First-principles data

[ωB97M-V//ωB97X-D3(BJ)] gaseous VO(OiPr)3, name: triisopropoxooxovanadium: proportion of O 2p character in the vertically ionised molecular orbital = 78 %, proportion of C 2p character in the vertically ionised molecular orbital = 17 %, hole-orbital RMS radius (vertical ionisation) = 2.4 Å
[ωB97M-V//ωB97X-D3(BJ)] gaseous WO2Br2, name: dibromodioxotungsten: proportion of O 2p character in the vertically ionised molecular orbital = 92 %, proportion of Br 4p character in the vertically ionised molecular orbital = 7 %, hole-orbital RMS radius (vertical ionisation) = 1.7 Å